DFT results

bare Ru(0001) surface, reaction Ru(PhEt)(Et-chd) → Ru(PhEt)* + Et-chd* (Ru(PhEt)(Et-chd) = (1-ethyl-1,4-cyclohexadiene)(ethylbenzene)ruthenium) at a full inhibitor layer of aniline (bound by aniline → C6H6N* + ½ H2; 1.9 per nm²), less one molecule per cell,, 1.57 nm² cell, gas at 10 Pa; transition-state theory on rev-vdW-DF2//r²SCAN+rVV10 (remark: not checked against measurements; a by-product's leaving isn't counted; from a constrained structure, not a true saddle; the product can fall back, so it assumes a further step that takes 1 s; with estimated vibrations); log₁₀ of the net reaction rate per surface site (s⁻¹) at 150 °C, side reactions ignored: -9.2; log₁₀ of the net reaction rate per surface site (s⁻¹) at 250 °C, side reactions ignored: -4.9; log₁₀ of the net reaction rate per surface site (s⁻¹) at 350 °C, side reactions ignored: -2.8
amorphous Ga-Zn oxide (Ga:Zn = 5:1), Ga atom (bonded to 4 O; to 5 O without the defect; 3.65 Å from the defect) at an O vacancy holding one H (charge +1; as H on metal; the missing O was bonded to 3 Ga; nearest metals Ga at 1.8 Å, Ga at 2.0 Å, Ga at 2.0 Å, Zn at 3.2 Å and Ga at 3.4 Å); LAK on r²SCAN geometries (remark: such values missed their lab check; a learned potential made the glass; includes a lasting rearrangement of the glass; the sign means little, as η is near 1); C_Q(⁷¹Ga): -13.8 MHz